{"compound": "InIrMgZr", "space_group": "#216", "system": "-3% uniaxial strain along [110]", "method": "MS2", "strain energy E_s [meV atom⁻¹]": 7.066, "uniaxial stress σ (positive in tension) [GPa]": -4.104}
{"compound": "SnSi2Ge3", "space_group": "P3m1", "system": "-0.5% biaxial strain in the (0001) plane", "method": "PET-OMat-S (machine-learned potential)", "strain energy E_s [meV atom⁻¹]": 0.531, "mean biaxial stress (tension positive) [GPa]": -0.697}
{"compound": "Al2As2InN", "space_group": "#44", "system": "-2.25% biaxial strain in the (100) plane", "method": "DFT-LDA", "strain energy E_s [meV atom⁻¹]": 11.54, "mean biaxial stress (tension positive) [GPa]": -4.237}
{"compound": "BaCa2OP2Sr", "space_group": "#107", "system": "-0.5% uniaxial strain along [001]", "method": "DFT-LDA", "strain energy E_s [meV atom⁻¹]": 0.208, "uniaxial stress σ (positive in tension) [GPa]": -0.496}
{"compound": "CoSn2", "space_group": "#140", "system": "-1.5% uniaxial strain along [110]", "method": "CHGNet 0.3.0 (machine-learned potential)", "strain energy E_s [meV atom⁻¹]": 0.296, "uniaxial stress σ (positive in tension) [GPa]": -0.328}
{"compound": "ordered Ba0.5Sr0.5O2", "space_group": "#65", "system": "-1% biaxial strain in the (100) plane", "method": "GGA-PBEsol", "strain energy E_s [meV atom⁻¹]": 1.953, "mean biaxial stress (tension positive) [GPa]": -1.831}
{"compound": "AgAl2CuO4", "space_group": "#187", "system": "-3.6% biaxial strain in the (0001) plane", "method": "r²SCAN", "strain energy E_s [meV atom⁻¹]": 35.76, "mean biaxial stress (tension positive) [GPa]": -16.44}
{"compound": "ordered ZnSe0.5Te0.5", "space_group": "#115", "system": "+1% uniaxial strain along [001]", "method": "r²SCAN", "strain energy E_s [meV atom⁻¹]": 0.698, "uniaxial stress σ (positive in tension) [GPa]": 0.446}
{"compound": "AgMgSn2Sr", "space_group": "#119", "system": "-3% uniaxial strain along [001]", "method": "GGA-PBEsol", "remark": "doubtful", "strain energy E_s [meV atom⁻¹]": 6.020}
{"compound": "OII-HfO2", "system": "-2.4% biaxial strain in the (001) plane", "method": "PET-MAD-S 1.6 (machine-learned potential)", "strain energy E_s [meV atom⁻¹]": 16.99, "mean biaxial stress (tension positive) [GPa]": -11.80}
{"compound": "PdRuTi4", "space_group": "#123", "system": "-3% biaxial strain in the (001) plane, other dimensions held", "method": "r²SCAN", "strain energy E_s [meV atom⁻¹]": 36.96, "mean biaxial stress (tension positive) [GPa]": -13.39}
{"compound": "CdHgS4Zn2", "space_group": "#8", "system": "+1.5% uniaxial strain along [010]", "method": "Stillinger-Weber (force field)", "strain energy E_s [meV atom⁻¹]": 1.497, "uniaxial stress σ (positive in tension) [GPa]": 1.457}
{"compound": "Sr2Ca2Bi2S", "space_group": "I4/mmm", "system": "-4.5% uniaxial strain along [001]", "method": "PET-MAD-S 1.6 (machine-learned potential)", "strain energy E_s [meV atom⁻¹]": 20.08, "uniaxial stress σ (positive in tension) [GPa]": -4.329}
{"compound": "ordered InAs0.4Sb0.6", "space_group": "#160", "system": "-0.75% biaxial strain in the (11-20) plane", "method": "r²SCAN", "strain energy E_s [meV atom⁻¹]": 0.986, "mean biaxial stress (tension positive) [GPa]": -0.687}
{"compound": "BaAu2O4", "space_group": "I41/a", "system": "+2.4% uniaxial strain along [001], other dimensions held", "method": "BEEF-vdW", "strain energy E_s [meV atom⁻¹]": 5.167, "uniaxial stress σ (positive in tension) [GPa]": 4.512}
{"compound": "ordered In0.5Al0.5N", "space_group": "#156", "system": "+1% biaxial strain in the (11-20) plane, other dimensions held", "method": "PET-MAD-S 1.6 (machine-learned potential)", "strain energy E_s [meV atom⁻¹]": 3.318, "mean biaxial stress (tension positive) [GPa]": 4.009}